{"compound": "α-aluminium oxide", "space_group": "R-3c", "system": "Siᵢ defect, 1E20 defects/cc, defect charge +2, free-carrier scattering off", "method": "r²SCAN + T-matrix and Boltzmann transport", "remark": "this method missed its lab check on dopants that give free carriers; the defect's scattering is probably a little low", "lattice thermal conductivity at 300 K (perpendicular to c) [W/(m K)]": 25.2, "lattice thermal conductivity at 300 K (along c) [W/(m K)]": 26.2}
{"compound": "zinc-blende InAs", "space_group": "F-43m", "system": "Au on In's site, neutral, 2 unpaired electrons", "method": "HSE06 (partly with r²SCAN force constants) + T-matrix and Boltzmann transport", "remark": "the same calculation in r2SCAN missed its lab check; leaves out scattering by the defect's spin or reorientation; from a small supercell, whose images affect the defect strongly", "lattice thermal conductivity at 300 K (1e17 defects/cm³) [W/(m K)]": 26.9, "lattice thermal conductivity at 300 K (1e18 defects/cm³) [W/(m K)]": 24.8, "lattice thermal conductivity at 300 K (1e19 defects/cm³) [W/(m K)]": 17.9, "lattice thermal conductivity at 300 K (1e20 defects/cm³) [W/(m K)]": 9.06, "lattice thermal conductivity at 300 K (1e21 defects/cm³) [W/(m K)]": 3.39}
{"compound": "4H-carborundum", "system": "Mn_Si defect, 1×10²⁰ defects per cm³ on Si k sites of the 4H polytype, -1 charge state, 4 unpaired electrons each, excluding scattering by free carriers, orientationally averaged", "method": "r²SCAN + T-matrix and Boltzmann transport", "remark": "this method missed its lab check on dopants that give free carriers; the defect's scattering is probably a little low; leaves out scattering by the defect's spin or reorientation; rough, as its electronic state depends on the k-points; sensitive to a small gap between the defect's levels", "lattice thermal conductivity at 300 K (free paths limited by boundaries to 20 nm) [W/(m K)]": 23.4, "lattice thermal conductivity at 300 K (free paths limited by boundaries to 100 nm) [W/(m K)]": 45.9, "lattice thermal conductivity at 300 K (free paths limited by boundaries to 1000 nm) [W/(m K)]": 77.7}
{"compound": "zinc-blende boron nitride", "system": "Cᵢ defect, charge state -1, 1 unpaired electron, free-carrier scattering neglected, defect concentration 1 × 10²⁰ cm⁻³", "method": "r²SCAN + T-matrix and Boltzmann transport", "remark": "this method missed its lab check on dopants that give free carriers; the defect's scattering is probably a little low; leaves out scattering by the defect's spin or reorientation", "lattice thermal conductivity at 300 K (free paths limited by boundaries to 20 nm) [W/(m K)]": 54.6, "lattice thermal conductivity at 300 K (free paths limited by boundaries to 100 nm) [W/(m K)]": 129, "lattice thermal conductivity at 300 K (free paths limited by boundaries to 1000 nm) [W/(m K)]": 230}